With r2SCAN+rVV10, we obtain for PbTeO<sub>3</sub> (P2<sub>1</sub>/c, no. 14) a static dielectric constant ε<sub>0</sub> of 31.
With r2SCAN+D4, we obtain for AlPBr<sub>4</sub>Cl<sub>4</sub> (P-4m2, no. 115) a net magnetic moment μ of 0.0 μ_B/atom.
Calculations on YGe<sub>2</sub> (Cmmm, no. 65) with r2SCAN, from the optical spectrum yield a plasma frequency of the Drude term of 3.68 eV.
Calculations on double perovskite InKCs<sub>2</sub>F<sub>6</sub> with r²SCAN yield a high-frequency dielectric constant of 2.19, a lowest Γ-point optical vibrational wavenumber of 30 1/cm and a highest Γ-point phonon frequency including LO–TO splitting of 502 1/cm.